First-principles data

Formula & Space group & System & Theory & Remark & E$_{form}$ [eV/atom] & experiment \\
\hline
filled skutterudite LaFe$_{4}$Sb$_{12}$ & - & - & LDA & - & -0.28 & - \\
tiemannite (HgSe) & - & - & HSE06, corrected for spin-orbit coupling & - & -0.34 & formation enthalpy -10.35 kcal/mol (298 K) \\
pyrite-type OsS$_{2}$ & - & at the r²SCAN equilibrium geometry & RPA & - & -0.45 & formation enthalpy -35 kcal/mol (298 K) \\
vacancy-ordered double perovskite Rb$_{2}$SnBr$_{6}$ & - & - & HSE06, corrected for spin-orbit coupling & - & -1.32 & - \\
K$_{3}$Mo$_{10}$O$_{30}$ (potassium molybdenum oxide) & #12 & - & vdW-DF3-opt2 & - & -2.17 & - \\
calcite-type CoCO$_{3}$ & - & - & PBE+D3 & D3 may have made this false & -1.12 & formation enthalpy -723 kJ/mol \\
Cr$_{3}$B$_{4}$ (chromium boride) & #71 & - & HSEsol & - & -0.27 & formation enthalpy -281.2 kJ/mol (orthorhombic, 298 K) \\
palladosilicide (Pd$_{2}$Si) & - & - & revPBE & - & -0.67 & formation enthalpy -240 kJ/mol, or -0.828 eV/atom (298 K) \\
spinel ZnCr2S4 & Fd-3m & - & revTPSS & - & -0.78 & - \\
fluorite-type HgF$_{2}$ & - & - & B3LYP & - & -1.47 & formation enthalpy -422.58 kJ/mol (298 K) \\
Cl7 Nb3 Se5 & #11 & - & r2SCAN & - & -1.21 & - \\
LuN & Fm-3m & - & PBE0 & - & -1.88 & formation enthalpy -339 kJ/mol, or -1.76 eV/atom (rock salt) \\